Calculated properties

HSE06 run on Ge3Rb2Te5 in C2/m finished: formation energy = -0.43 eV per atom
RPA@r2SCAN run on Ag2CuGa2 in C2/m (remark: doubtful: it includes the strain energy of another functional's geometry) finished: formation energy = 0.03 eV per atom
HSE06 run on MgCu2SnS4 (magnesium copper tin sulfide) in I-42m (remark: doubtful: it includes the strain energy of another functional's geometry) finished: formation energy = -0.72 eV per atom
PBEsol run on BaHLaS2 in P4/nmm finished: formation energy = -1.64 eV per atom
r2SCAN run on AuSi4P2 in C2/m finished: formation energy = 0.11 eV per atom
PET-MAD-S 1.6 (machine-learned potential) run on Hf-Mo compound Hf11Mo in Immm finished: formation energy = 0.05 eV per atom
HSE06 run on GeSc2Te4 in Fd-3m finished: formation energy = -0.99 eV per atom
LAK run on Mo-Cu-Co compound MoCu3Co2 in P-6m2 (remark: doubtful: it includes the strain energy of another functional's geometry) finished: formation energy = 0.25 eV per atom
r2SCAN run on As2B7InP6 in P3m1 finished: formation energy = -0.31 eV per atom
r2SCAN run on Mg4CuS5 (magnesium copper sulfide) in Immm finished: formation energy = -1.32 eV per atom
SG4 run on Ru-Ag-Ga compound Ru4AgGa5 in P4/mmm finished: formation energy = -0.27 eV per atom
RPA@r2SCAN run on rhombohedral B13N2 finished: formation energy = -0.20 eV per atom
HSE06 run on Zn-Sn compound Zn6Sn in R-3m (remark: doubtful: it includes the strain energy of another functional's geometry) finished: formation energy = 0.14 eV per atom
HSE06 run on CdSn2S3 (cadmium tin sulfide) in Cmmm (remark: doubtful: it includes the strain energy of another functional's geometry) finished: formation energy = -0.39 eV per atom
PET-OMAD-S (machine-learned potential) run on Zr-Bi-Sn compound Zr3Bi2Sn in Cmcm finished: formation energy = -0.47 eV per atom
PBEsol run on La2ScAlO6 in R-3 finished: formation energy = -3.53 eV per atom